Q: What does r2SCAN+D3(BJ) give for a free-standing 2D crystal of BiSbSeTe2 in Pm, no. 6 (2 ML)?
A: The cleavage energy Ecl is 0.33 J/m^2.

Q: What does PBE+D3(BJ) give for a free-standing 2D crystal of STeW in C2/m, no. 12 (1-layer)?
A: The cleavage energy Ecl is 0.58 J/m^2.